## rock-salt CdS [Fm-3m], Hg substituting for Cd, 1 in 16
DFT (PBE) results
remark: doubtful: it includes the strain energy of another functional's geometry
ΔE$_{sub}$: 1.2 eV

## BaCaTi$_{2}$O$_{6}$ [Amm2, #38], $\mathrm{Pb_{Ba}}$, 1 in 4
DFT (PBEsol) results
ΔE$_{sub}$: 4.2 eV

## Bi$_{4}$S$_{3}$Te$_{3}$ [Cm, #8], $\mathrm{Cl_{S}}$ (site 1 of 3), 1 in 9
PBE+D3 results
remark: doubtful: it includes the strain energy of another functional's geometry
ΔE$_{sub}$: -0.3 eV

## Au, $\mathrm{Ni_{Au}}$, 1 in 27
MACE-MPA-0 (machine-learned potential) results
ΔE$_{sub}$: 0.4 eV